{"compound": "B2 NiO", "method": "rSCAN", "remark": "not the ground state", "magnetization M [μB/atom]": 1.00}
{"compound": "brucite-type H2FeO2", "method": "r²SCAN+rVV10", "magnetization M [μB/atom]": 0.80}